Computed values

HSE06 hybrid DFT run on Sc3AlO6 (C2/m, monoclinic), Zr_{Sc} center (5-fold site), substitution level 1/12 finished: energy of substitution = 1.94 eV